{"compound": "SrAu2GaSn", "space_group": "Imm2, orthorhombic", "method": "HSE", "volume [Å³/atom]": 23.3}
{"compound": "CsRbCa2Sb2", "space_group": "P4mm", "method": "LDA", "volume [Å³/atom]": 38.9}